CuCoAl2 in P4/mmm, tetragonal (ε_[110] = +0.8%, uniaxial) was studied in PBEsol, where its wavenumber of the lowest-lying optical phonon at the Brillouin zone centre (negative if imaginary) equals 154.7 1/cm.
Within SevenNet-l3i5 (machine-learned potential), In5CuSe8 in F-43m, cubic is found to have a wavenumber of the lowest-lying optical phonon at the Brillouin zone centre (negative if imaginary) of 27.49 1/cm.
ordered GaTe0.5Se0.5 in P-3m1, trigonal (ε_[1-100] = +0.75%, uniaxial) was studied in PBE+D3(BJ), where its wavenumber of the lowest-lying optical phonon at the Brillouin zone centre (negative if imaginary) equals 19.42 1/cm.
Within PET-OMAD-S (machine-learned potential), AlGaAsSb in P3m1, trigonal (ε_biax = +1% in the (0001) plane) is found to have a wavenumber of the lowest-lying optical phonon at the Brillouin zone centre (negative if imaginary) of 51.84 1/cm.
ScInSe3 in R-3c, rhombohedral was studied in SevenNet-l3i5 (machine-learned potential), where its wavenumber of the lowest-lying optical phonon at the Brillouin zone centre (negative if imaginary) equals -53.41 1/cm.
Within SevenNet-0 (machine-learned potential), Al3CuNiRh in Cmcm, orthorhombic (remark: doubtful: it relaxed to a cell whose proportions differ from the given one's by over 8%) is found to have a wavenumber of the lowest-lying optical phonon at the Brillouin zone centre (negative if imaginary) of -65.43 1/cm.
Within MACE-MPA-0 (machine-learned potential), YTiFe2Co2 in Imm2 is found to have a wavenumber of the lowest-lying optical phonon at the Brillouin zone centre (negative if imaginary) of 114.8 1/cm.
Within PBEsol, BiMg3H3 in Pm-3m, cubic is found to have a wavenumber of the lowest-lying optical phonon at the Brillouin zone centre (negative if imaginary) of -437.8 1/cm, an ε∞ (isotropic average) of 7.630, a n∞ (orientational average) of 2.762 and a birefringence Δn (ne − no) of 0.000.